Computed values

Within PET-OMat-S (machine-learned potential), tetragonal NbRu4Zn2Ge (No. 123) is found to have a formation energy from the elements of -0.19 eV atom⁻¹.